Simulation summary

gaseous TiCl(OH)⁻, doublet, anion of: chloro(hydroxo)titanium / PBE0-D3(BJ)//ωB97X-D3(BJ) / electronic energy of the quartet relative to the doublet: 0.04 eV
amorphous SiO2 with 4.1 Si-CH3 per nm², Cl atom (bonded to C of the surface) of reacted Cl2 (split into CH3Cl (with CH3 from the slab, with no bond to the surface) and Cl (on Si)), coverage 0.69 per nm² / HSE06 ΔSCF on r2SCAN+rVV10 geometries (remark: its lab check passed, but had no case like this; one small patch, and a learned potential made the glass; other products may be lower) / core-level Cl 2p3/2 binding energy (from the vacuum level of the adsorbate-free surface, calibrated to one measured line): 205.02 eV